Calculated properties

* kagome FeSn [P6/mmm]: the RPA on formation and cohesion (on r²SCAN's orbitals) (remark: from white Sn) RPA formation energy -0.05 eV/atom
* Na11CuSi12O12N12 [#1]: HSE06 theoretical band-gap energy 4.84 eV
* BaLaNd2Au3 [#63]: r2SCAN average energy of a set of vacancies 1.31 eV
* Ir2HgAl3 [P4/nmm]: r2SCAN (remark: the magnetic order is undecided) net spin moment 0.03 Bohr magnetons per atom
* WAlCN [#186], (20-21) face: r2SCAN (remark: may be polar) surface energy per unit area 3.00 J/m2
* Hf2TeSe3 [#12]: r²SCAN+rVV10 E_f -1.40 eV/atom
* ScTaO4 (scandium orthotantalate) [#113]: HSE06 theoretical smallest direct gap 5.07 eV, theoretical E_gap with SO coupling 4.73 eV
* Rb2Cu2ZrTe4 [#21], (010) face: r²SCAN+rVV10 valence band maximum below the vacuum level 2.25 eV
* Cu4NiPt4IrTe11I4 [#12]: r²SCAN+rVV10 net spin moment 0.00 Bohr magnetons per atom
* CoMnN2 [#122], (112) face: r2SCAN surface energy per unit area 1.40 J/m2
* ErNb4Se8 [P63/mmc]: r²SCAN+rVV10 (remark: 4f moments left out) maximum local magnetic moment 0.20 μ_B, μ_0M 0.00 T, absolute value of the spin polarization at E_F 0.00 %, energy advantage of parallel spin alignment over the best alternative arrangement -3 meV per magnetic atom
* Ti28N33 [Fmmm]: r2SCAN cell volume per atom 10.0 Å3/atom